Calculated properties

We ran r²SCAN+rVV10 on rev-vdW-DF2 geometries on an ordered monolayer of the phosphonic acid C8H19O3P (R-PO(OH)2 → RPO3H* + H*, R = octyl, H* on a surface anion) on bare (001) surface of the monoclinic polymorph of HfO2 (remark: this kind of calculation missed its lab check; at one density or more, protons moved, so the layer isn't quite the equation's product; at one density or more, includes a rearrangement of the surface) and found that its packing density with the lowest energy per molecule (out of 2.53 and 3.79) is 2.53 molecules/nm².
When an ordered monolayer of the thiol C4H10S (R-SH → RS* + H*, R = butyl, H* on a surface anion) on bare rutile TiO2(110) is calculated with rev-vdW-DF2 (remark: this kind of calculation missed its lab check; sensitive to the slab's thickness; at one density or more, not every molecule is bonded to the surface; at one density or more, protons moved, so the layer isn't quite the equation's product), the packing density with the lowest energy per molecule (out of 2.61, 3.49 and 5.23) is 3.49 molecules/nm².
We ran BEEF-vdW on rev-vdW-DF2 geometries on an ordered monolayer of the carboxylic acid C5H10O2 (R-COOH → RCOO* + ½ H2, R = butyl) on adsorbate-free Ru(0001) surface (remark: this kind of calculation missed its lab check) and found that its packing density with the lowest energy per molecule (out of 3.97, 4.54 and 5.29) is 4.54 molecules/nm².
We ran r²SCAN+rVV10 on rev-vdW-DF2 geometries on an ordered monolayer of the phosphonic acid C11H25O3P (R-PO(OH)2 → RPO3H* + ½ H2, R = undecyl) on adsorbate-free Mo(110) surface (remark: this kind of calculation missed its lab check) and found that its packing density with the lowest energy per molecule (out of 3.58, 4.09 and 4.77) is 4.77 molecules/nm².